compound & symmetry & system & method & remark & result & experiment \\
\hline
BaLaAl6 & P4/nmm & - & r2SCAN & - & ΔH$_{f}$ -0.34 eV/atom & - \\
Ge2SeS & P21/m & - & rev-vdW-DF2 & - & net magnetization 0.00 Bohr magnetons per atom & - \\
Ba$_{2}$CuO$_{2}$At & #59 & (001)-oriented surface & r²SCAN+rVV10 & - & surface energy γ 0.23 J m-2 & - \\
MgAl$_{2}$Se$_{4}$ & #82 & Mg on the Al site & the study of a defect (r²SCAN+rVV10, against HSE06's band edges, with one trapped carrier's self-interaction removed) & - & E$_{f}$(defect) at E$_{F}$ = (E$_{V}$ + E$_{C}$)/2 for the most favorable chemical potentials 0.35 eV & - \\
CoAl$_{3}$O$_{6}$ & #146 & (10-14)-oriented surface, no spin & r2SCAN & may be polar & surface energy γ 2.57 J m-2 & - \\
TlZnCl$_{3}$ & #19 & - & HSE06 & - & computed electronic band gap 5.36 eV & - \\
BaIrP & P213 & (100) surface & r²SCAN+rVV10 & - & E$_{vac}$ − E$_{F}$ 2.37 eV & - \\
Ni$_{4}$As$_{5}$ & #187 & (0001)-oriented surface & RPBE & - & chlorine adsorption energy calculated with the RPBE functional -0.12 eV & - \\
Si: silicon with 1 As, 2 N and 1 H added, in charge state +1, structure 305b42 & - & - & our DFT code (PBEsol) & - & relative energy (starting structure = 0) -1.56 eV & - \\
Be(OH)$_{2}$ & #5 & - & HSE06 & - & computed electronic band gap 7.15 eV & - \\
GaP:Zn (N_Zn = 10^17.24 cm⁻³, T$_{growth}$ = 710 °C, anion share = 0.5) & - & - & HSE (33% exact exchange) defect energies in mass action & in holes, at the solubility limit & log₁₀ of the upper limit on doping in cm⁻³ 18.55 & - \\
NbRhSn & #216 & (110)-oriented surface & r²SCAN+rVV10 & - & surface energy γ 2.35 J m-2 & - \\
monoclinic AlNbO$_{4}$ & - & - & r2SCAN & - & V/N 11.8 Å^3/atom & - \\
Ga$_{2}$AlP$_{3}$ & #36 & - & r2SCAN & - & net magnetization 0.00 Bohr magnetons per atom & - \\
Ge(OMe)(N1CCC1)3, 100 °C & - & - & PySCF (B3LYP, small basis) & - & ΔE$_{r}$ on the oxide surface -0.43 eV; log10 of the precursor exposure needed to coat the hole, in Pa·s 3.19; log10 of the fractional coverage of the slower surface -14.2 & - \\
RbSiN2H & Cmce & (010) surface & r²SCAN+rVV10 & - & ionization potential 2.27 eV & - \\
YZrSi$_{2}$ & #59 & - & r2SCAN & - & ΔH$_{f}$ -0.88 eV/atom & - \\
B33 HfNi & Cmcm & (111) surface, no spin & r2SCAN & - & surface energy γ 1.97 J m-2 & - \\
BaRh$_{2}$ & #191 & - & PBE & - & V/N 25.9 Å^3/atom & - \\
TbFe2Si2 & I4/mmm & (103) surface & r2SCAN & - & surface energy γ 1.63 J m-2 & - \\
Ba$_{3}$ZrTi$_{2}$O$_{9}$ & #164 & - & r²SCAN+rVV10 & - & net magnetization 0.00 Bohr magnetons per atom & - \\
LuPdAl$_{2}$ & #63 & - & PBEsol & - & net magnetization 0.00 Bohr magnetons per atom & - \\
Cd2SCl2 & I-42d & - & r2SCAN & - & ΔH$_{f}$ -1.12 eV/atom & - \\
(2/3 CN + 1/3 SiH$_{3}$)/3C-SiC(111) (C face, ε = +2.5%) & - & - & PBEsol & counted from the hydrogen-terminated face & surface stress increment -4.86 N/m & - \\
Hg3MoO6 & R-3 & - & r²SCAN+rVV10 & - & net magnetization 0.00 Bohr magnetons per atom & - \\
Ba2DyCu3O6 & P4/mmm & - & r2SCAN & 4f moments left out & maximum local magnetic moment 0.49 μ_B; volume magnetization μ$_{0M}$ 0.00 T; magnetic energy difference ΔE = E$_{other}$ − E$_{FM}$ (lowest-energy other order) -62 meV per magnetic atom & ordered moment = 5.4 μB (powder, for Dy, neutron diffraction) \\
K$_{2}$Li$_{6}$Pd & #166 & - & r²SCAN+rVV10 & - & V/N 29.1 Å^3/atom & - \\
diamond (111) terminated with 2/3 H and 1/3 OH & - & - & VASP (PBE) & - & energy of grafting 0.340 eV per site; ionization potential 3.90 eV; vacuum level relative to the conduction band minimum -0.235 eV & - \\
La$_{2}$In & #194 & (0001)-oriented surface & r²SCAN+rVV10 & - & surface energy γ 0.97 J m-2 & - \\
CuScO$_{2}$ grown at 1100 °C (anion share 0.5, Cu share 1) with Mg at a doping level of 10^20.3 cm⁻³ & - & - & VASP (PBEsol with hybrid band edges) & in holes, at the solubility limit & log₁₀ of the upper limit on doping in cm⁻³ 19.32 & - \\
Eu$_{2}$H$_{3}$Br & #164 & - & r2SCAN & - & ΔH$_{f}$ -1.12 eV/atom & - \\
CuGaSe$_{2}$ grown at 650 °C (anion share 1, Cu share 0.75) with Zn at a doping level of 10^18.8 cm⁻³ & - & - & VASP (PBEsol) & a lower limit & log10 of the solid solubility limit in atoms/cm³ 21.50 & - \\